DFT results

Within CCSD(T)//ωB97X-D3(BJ), the gas-phase ion-pair formation e⁻ + Ru(C4H6)(CO) → Ru(CO)⁻ + 1,3-C4H6⁺ + e⁻ (ligand: butadiene) (remark: not checked against measurements; some of this molecule's thresholds have a large triples correction; spin-contaminated) is found to have a thermochemical threshold energy at 0 K of 10.47 eV.
the (32$\bar{5}$2) twin boundary of hexagonal close-packed Hf was studied in RPBE (remark: not checked against measurements; a lower structure may exist; the work of separation may be too high; may not be converged; may depend on the cell's size; the boundary is a wide layer), where its work of separation equals 2.82 J/m².
An O atom (bonded to 3 In at 2.06 to 2.19 Å) in amorphous InGaZnO_x (In/Ga/Zn molar ratio 4/1/1) (non-defective cell, melt-quench realization 4) was studied in r2SCAN with semicore states (remark: such values missed their lab check; a learned potential made the glass), where its quadrupole coupling C_Q of ¹⁷O equals 4.97 MHz.
Within r2SCAN+rVV10, a 4-atom Al cluster on bare InP(110) (unreacted with the surface) (remark: this method missed its lab check; may include a change of the surface itself; rests on an intact structure that is metastable against reacting with the surface; the heaped form may be barely stable, or a saddle; the flat form isn't level) is found to have an energy of the heaped or upright form less the flat-lying form of 1.08 eV.
A Ga atom (neighbours O at 1.83, 1.83, 1.88 and 1.90 Å; nearest metal In at 3.01 Å) in amorphous InGaZnO_x (In/Ga/Zn molar ratio 3/1/2) (non-defective cell, melt-quench realization 7) was studied in r2SCAN ΔSCF (remark: not checked against measurements; a learned potential made the glass), where its core-level Ga 2p binding-energy shift (relative to its element's mean in the defect-free film) equals 0.03 eV.
P on Si's site in β-Si3N4 (P63/m) (charge -1, P relaxed off the site, like an interstitial beside a vacancy) was studied in DFT-r2SCAN, where its displacement of P from the lattice site equals 1.39 Å.
A $\mathrm{F_{O}}$-$\mathrm{H_{i}}$ pair in α-quartz SiO$_2$ (charge -1, spin 1/2, about C1 symmetry, nucleus: O with 2 Si at 1.59 to 1.68 Å, 3.62 Å from the atom with the most spin) was studied in DD-PBE0 on HSE06 geometries (remark: this charge is never the stable one), where its isotropic ¹⁷O hyperfine coupling a equals -13.4 MHz, its axial ¹⁷O hyperfine coupling b (A∥ = a + 2b) equals -2.79 MHz, its quadrupole coupling eQVzz/h of ¹⁷O equals -5.61 MHz and its net spin on the atom (in its Voronoi cell) equals 0.022 electrons.
polar orthorhombic (Pca21) Hf$_{0.5}$Zr$_{0.5}$O$_2$ with Ce on 6.25% of the cation sites ((111) epitaxial film, +1% biaxial strain, alloy modeled by one Hf$_{15}$Zr$_{15}$Ce$_2$O$_{64}$ SQS) was studied in r2SCAN+rVV10 (remark: not checked against measurements), where its lattice constant a equals 5.290 Å, its lattice constant b equals 5.092 Å and its lattice constant c equals 5.110 Å.